Calculated properties

elemental rhodium in Fm-3m, substitutional Sc by RPBE on r2SCAN geometries (remark: not checked against measurements) -> Sc defect formation energy (reference: elemental bulk Sc) -2.03 eV
V_O + 2 H near the a-La$_2$O$_3$/a-SiO$_2$ interface, 1.8 Å into the a-La$_2$O$_3$ from interface 1 by TASK (remark: one site in one model; the passivant doesn't stay bonded at the defect; the defect moves or rebonds away from this site; includes a wider rearrangement of the stack; an unsure charge correction; its depth differs with its charge; the same calculation in HSE06 missed its lab check) -> (+4/+2) charge transition level above the VBM of amorphous La$_2$O$_3$ 2.14 eV
adsorbed AlH(CH$_3$)$_2$ → adsorbed Al(CH$_3$)$_2$ + adsorbed H on Al/Ni-terminated NiAl(110) bearing 2.4 acac ligands per nm², 1.64 nm² cell, acac: acetylacetonate by r2SCAN+rVV10//rev-vdW-DF2 (remark: the same calculation in rev-vdW-DF2 missed its lab check on clean surfaces' barriers; the clean surface's cell may differ in width) -> change in transition-state energy from the clean surface, with both energies relative to the gas 0.17 eV
tantalum disilicide in P6$_2$22, free-standing (10-11) slab, 0.43 nm thick,, 11-layer slab, Si-terminated on both sides, outermost Si–Si interlayer spacing 0.67 Å before relaxation, transport along [1-210] at 300 K by RPBE on rescaled r2SCAN geometries (remark: not checked against measurements; functionals differ widely on its moments) -> width-normalised ballistic conductance for a chemical potential shift of -0.2 eV 2.03 G₀/nm, width-normalised ballistic conductance for a chemical potential shift of -0.1 eV 2.19 G₀/nm, width-normalised ballistic conductance for a chemical potential shift of +0.1 eV 1.96 G₀/nm, width-normalised ballistic conductance for a chemical potential shift of +0.2 eV 1.60 G₀/nm
the aqueous oxidation of the Si-Si bond of SiH2(SiH3)-SiH3 (a cluster model of silicon) by H2O2, 1 further explicit water, etchant at 1 mol/L, an alternative to the lowest path found, one-step oxidation by DLPNO-CCSD(T)/CBS//B3LYP-D4 plus ωB97M-V/SMD solvation (remark: this method missed its lab check) -> largest free energy barrier at 25 °C measured from the reactants or any preceding minimum 152.2 kJ/mol
Pt$_2$Al$_3$ in P-3m1, unsupported nanowire of diameter 1.18 nm with its axis along [2-1-10], made, 29 atoms per unit cell, composition Al$_{17}$Pt$_{12}$ by PBEsol + non-self-consistent spin-orbit coupling on rescaled r2SCAN geometries (remark: partly reconstructed from the ideal cut) -> N(E$_F$) 0.346 states/(eV atom)
ScAl in Pm-3m, scandium atoms randomly occupying aluminum lattice sites, 6.1 per 100 lattice sites, i.e. 12% of the Al sublattice, ferromagnetic initialization, static lattice, directionally averaged, two-current model by PBEsol + Kubo-Greenwood (remark: spin mixing could raise it; relaxed without spin) -> residual resistivity ρ$_0$ 136 μΩ-cm, concentration-normalised residual resistivity of the defects 22 μΩ cm per % of sites
indium monophosphide in F-43m, P recoil, one simulation of a primary knock-on atom with 4 bonds to indium, 0 K cell of 144 atoms, launched with 17.2 eV roughly 3° off [-1-1-1] and 3° from head-on toward a bonded neighbor, launch line passing 0.1 Å from the indium atom 2.5 Å ahead by r2SCAN molecular dynamics (remark: may be off, as a trajectory didn't conserve energy well) -> kinetic energy of the primary knock-on atom at 39.32 fs 6.49 eV, kinetic energy of the primary knock-on atom at 57.67 fs 5.67 eV, kinetic energy of the primary knock-on atom at 87.47 fs 1.20 eV, kinetic energy of the primary knock-on atom at 132.72 fs 0.37 eV, kinetic energy of the primary knock-on atom at 195.33 fs 0.31 eV, kinetic energy of the primary knock-on atom at 289.25 fs 0.27 eV